Compound	Symmetry	Theory	Result
Mg$_{5}$La$_{4}$Ca	P4/mmm, tetragonal	r²SCAN	electrons per atom (filled shells, La 5d) 2.8; band centre from the Fermi level (filled shells, La 5d) -1.09 eV; electrons per atom (filled shells, La 4f) 0.1; band centre from the Fermi level (filled shells, La 4f) -0.61 eV
C$_{6}$H$_{12}$Cl$_{2}$GeSe$_{2}$	Cmc2$_{1}$, orthorhombic	r2SCAN+rVV10	distance to the next valence band 0.00 eV